First-principles data

In2GaSn [P4/mmm]; r²SCAN+rVV10; magnetic moment per atom: 0.00 Bohr magnetons per atom